When SrGeP2 (I-42d, tetragonal) is calculated with DFT (r2SCAN), the directionally averaged hole effective mass (harmonic mean) is 0.356 m_e.
When SnPtS2Se2 (Imm2) is calculated with DFT (PBEsol), the directionally averaged hole effective mass (harmonic mean) is 0.541 m_e, the shear modulus (VRH average) is 25.56 GPa, the VRH-averaged elastic modulus E is 63.31 GPa, the isotropic Poisson ratio (VRH) is 0.239 and the speed of sound (longitudinal, polycrystalline) is 3.428 km s⁻¹.
When AlLiC (F-43m, cubic) is calculated with DFT (PBEsol), the directionally averaged hole effective mass (harmonic mean) is 0.424 m_e, the shear modulus (VRH average) is 140.5 GPa, the VRH-averaged elastic modulus E is 312.3 GPa, the stiffness matrix element C11 is 369.1 GPa and the stiffness matrix element C12 is 16.44 GPa.
We ran DFT-LDA on RbCdIrCl6 (P312) (remark: doubtful) and found that its directionally averaged hole effective mass (harmonic mean) is 2.289 m_e.
When Y2S2Se (Immm, orthorhombic) is calculated with DFT-LDA (remark: doubtful), the directionally averaged hole effective mass (harmonic mean) is 0.605 m_e.
When NiV2O6 (C2/m) is calculated with DFT (PBEsol) (remark: doubtful), the directionally averaged hole effective mass (harmonic mean) is 3.141 m_e.
When TiAg2Cs2Te4 (C222, orthorhombic) is calculated with DFT (r2SCAN) (remark: doubtful), the directionally averaged hole effective mass (harmonic mean) is 0.769 m_e.
We ran r2SCAN+D3(BJ) on Hf4ZrS6Se4 (P3m1) and found that its directionally averaged hole effective mass (harmonic mean) is 0.342 m_e.
When Cs4TeHI (I4mm, tetragonal) is calculated with DFT (PBEsol) (remark: doubtful), the directionally averaged hole effective mass (harmonic mean) is 2.028 m_e.
When Al2GeSe (I-42d, tetragonal) is calculated with DFT (PBEsol), the directionally averaged hole effective mass (harmonic mean) is 0.522 m_e, the shear modulus (VRH average) is 30.83 GPa, the VRH-averaged elastic modulus E is 79.00 GPa, the stiffness matrix element C11 is 85.74 GPa and the stiffness matrix element C12 is 48.76 GPa.
When Bi3SbSe3Te3 (R3m) is calculated with r2SCAN+D3(BJ), the directionally averaged hole effective mass (harmonic mean) is 0.336 m_e.
We ran DFT (PBEsol) on Al2GaScN4 (P3m1, trigonal) and found that its directionally averaged hole effective mass (harmonic mean) is 0.840 m_e, its shear modulus (VRH average) is 79.05 GPa, its VRH-averaged elastic modulus E is 206.8 GPa, its stiffness matrix element C11 is 310.1 GPa and its stiffness matrix element C12 is 120.5 GPa.
When Zn3Pb2S2Te3 (R3m, rhombohedral) is calculated with r2SCAN+rVV10, the directionally averaged hole effective mass (harmonic mean) is 0.338 m_e.
When Au3CuF8 (C2/m, monoclinic) is calculated with r2SCAN+D3(BJ), the directionally averaged hole effective mass (harmonic mean) is 1.261 m_e and the max. Γ phonon freq. (computed cell) is 499.4 cm-1.
When CdAuCuGeS3Te (P1, triclinic) is calculated with hybrid DFT (HSE06), the directionally averaged hole effective mass (harmonic mean) is 0.592 m_e.
When TaCs2OBrF4 (I4mm, tetragonal) is calculated with WC, the directionally averaged hole effective mass (harmonic mean) is 1.661 m_e, the stiffness matrix element C11 is 37.02 GPa, the stiffness matrix element C12 is 10.18 GPa, the stiffness matrix element C13 is 6.27 GPa and the stiffness matrix element C33 is 9.17 GPa.